First-principles data

clean GaN(10-10), surface N atom (bonded to 3 Ga, and to Si of the adsorbate; 0.1 Å above the adsorbate-free surface's top heavy atom) beside reacted SiH(NMe2)3 (split into C4H13N2Si (on Ga and N) and C2H6N (on Ga)), 1.01 nm⁻² coverage by PBEsol ΔSCF on r2SCAN+rVV10 geometries (remark: its lab check passed, but had no case like this; other products may be lower) => BE(N 1s) relative to E_vac of the surface prior to adsorption (single-line experimental calibration) 402.52 eV, N 1s binding energy shift relative to the substrate peak 0.44 eV
cubic carbon (space group Fd-3m), Ni_C center, charge -1, spin 3/2, about Td symmetry, nucleus: C with 3 C at 1.50 Å and 1 Ni at 1.77 Å, 1.77 Å from the atom with the most spin, mean of 4 alike by PBEsol on HSE06 geometries => isotropic ¹³C hyperfine coupling constant 8.98 MHz, b(¹³C) (where A∥ = a + 2b) 10.5 MHz, net unpaired spin inside the atomic Voronoi polyhedron 0.256 electrons
clean Si(001)-2×1, band of the rock of SiH3 bonded to C (mixed with the bend of SiH bonded to C and two Si; the higher in wavenumber of 2 such; one mode per cell) at the reacting site after the step SiH4(g) → SiH3* + H* (at the two atoms of one dimer (bare Si and bare C)), 2.4 nm² cell by rev-vdW-DF2 (remark: another conformer than in r2SCAN+rVV10; the product may have lower forms) => ω_harm 664 cm-1
reaction Cu(hfac)(cod)* → Cu(CF3C(O)CC(CF3)O)(cod)* + H* on Al/Cu-terminated η2-CuAl(001) (axes b < c < a), cod: 1,5-cyclooctadiene, hfac: hexafluoroacetylacetonate by harmonic transition-state theory on r2SCAN+rVV10//rev-vdW-DF2 (remark: the same calculation in rev-vdW-DF2 missed its lab check on barriers; an adsorbed state has a lower form, perhaps behind a barrier; it probably has a faster way to split) => log10 of the forward rate constant in s⁻¹ at 200 °C -10.7, log10 of the forward rate constant in s⁻¹ at 300 °C -6.5, log10 of the forward rate constant in s⁻¹ at 400 °C -3.5
initially bare VN(100) after substitution of 3.0 N per nm², each by 3 Cl, removal of one surface atom as V(g), 0.67 nm² supercell by RPBE//r2SCAN+rVV10 (remark: not checked against measurements; a rebuilt layer, which a real surface needn't reach; an upper bound; its electronic state is in doubt) => removal energy of the most easily removed site found, with surface species providing any ligands 5.39 eV
Ti diffusion along the coincidence interface of Ir(111) with O-terminated α-quartz SiO2(0001), matched at 13:4 surface cells, rotated by 13.9°, SiO2 strained by -0.4% and -0.4% by PBEsol (remark: the same calculation in r2SCAN missed its lab check; an idealized interface) => Ea along [-101], with any defect formation energy included 1.96 eV, Ea along [1-21], with any defect formation energy included 1.96 eV, minimum activation energy over directions, referenced to bulk diffusion -2.84 eV, Qgb,min − Q_bulk + E_seg -5.35 eV
RhCl(CO)2 adsorbed on Al/Rh-terminated RhAl(110) precovered with 5.9 Cl per nm², 1.01 nm² cell by rev-vdW-DF2 (remark: an adsorbed state may be short-lived) => shortest Rh–Al bond length between adsorbate and surface 2.42 Å, shortest bond from adsorbate Rh to surface Rh 2.78 Å, shortest C–Rh bond length between adsorbate and surface 2.09 Å, shortest Cl–Rh bond length between adsorbate and surface 2.57 Å, shortest Cl–Al bond length between adsorbate and surface 2.64 Å, largest Rh-C bond length inside the adsorbate 1.97 Å
amorphous In-Ga-Zn-O (In:Ga:Zn = 2:1:3), O atom (bonded to 2 In and 2 Zn; 2.64 Å from the defect) at an O vacancy holding one H (charge +1; as H on metal; the missing O was bonded to 3 In and 1 Zn; nearest metals In at 2.0 Å, In at 2.1 Å, Zn at 2.5 Å, In at 2.6 Å and Zn at 3.2 Å) by HSE06 on r2SCAN geometries (remark: such values missed their lab check; a learned potential made the glass) => ¹⁷O quadrupolar coupling constant C_Q -3.02 MHz